First-principles data

With r2SCAN, we obtain for the neutral O vacancy in ordered Hf0.5Zr0.5O2 (#65) (Wyckoff position 4j (0, 0.19, 0.5), O-rich limit) a unrelaxed formation energy of 7.29 eV and a change of net moment of 0.0 μB.
With r2SCAN, we obtain for the neutral Sr vacancy in Sr2Au3Ga5 (#72) (Sr-rich) a unrelaxed formation energy of 3.64 eV.